Simulation summary

B2GP-PLYP-D3(BJ)//ωB97X-D3(BJ) gives the gas-phase dissociative ionization e⁻ + MoCl(OEt) → MoCl⁺ + OEt + 2 e⁻ (remark: not checked against measurements; a structure keeps a stray imaginary mode) a reaction threshold energy from thermochemistry at 0 K of 11.73 eV. r2SCAN-D4//ωB97X-D3(BJ) gives dissociative electron capture by gaseous CFBr to give CF⁻ and atomic bromine (remark: not checked against measurements) a reaction threshold energy from thermochemistry at 0 K of 2.14 eV. PBE0-D3(BJ)//ωB97X-D3(BJ) gives the gas-phase dissociative ionization e⁻ + CF2=CFCH=CH2 → C2F3⁺ + C2H3 + 2 e⁻ (parent molecule: 1,1,2-trifluoro-1,3-butadiene) (remark: a ground state's spin is unsure) a reaction threshold energy from thermochemistry at 0 K of 15.09 eV. B2GP-PLYP-D3(BJ)//ωB97X-D3(BJ) gives electron attachment to an isolated ZrCl3(NC4H8) molecule with dissociation into neutral ZrCl3 and the NC4H8⁻ anion (ligand: pyrrolidino) (remark: not checked against measurements) a reaction threshold energy from thermochemistry at 0 K of 3.47 eV. r2SCAN-D4//ωB97X-D3(BJ) gives the gas-phase ion-pair formation e⁻ + Ti(vinyl)(OMe)3 → Ti(vinyl)(OMe)2⁺ (rearranged) + OCH3⁻ + e⁻ (remark: not checked against measurements) a reaction threshold energy from thermochemistry at 0 K of 9.04 eV. r2SCAN-D4//ωB97X-D3(BJ) predicts that dissociative electron capture by gaseous HfOF to give HfO⁻ and atomic fluorine (remark: not checked against measurements) has a reaction threshold energy from thermochemistry at 0 K of 5.34 eV. PBE0-D3(BJ)//ωB97X-D3(BJ) predicts that dissociative electron attachment to gas-phase PO2 yielding O⁻ and PO (remark: not checked against measurements) has a reaction threshold energy from thermochemistry at 0 K of 3.78 eV. B2GP-PLYP-D3(BJ)//ωB97X-D3(BJ) predicts that the gas-phase dissociative ionization e⁻ + GaEt2Cl → GaEtCl⁺ + C2H5 + 2 e⁻ (remark: not checked against measurements) has a reaction threshold energy from thermochemistry at 0 K of 9.73 eV.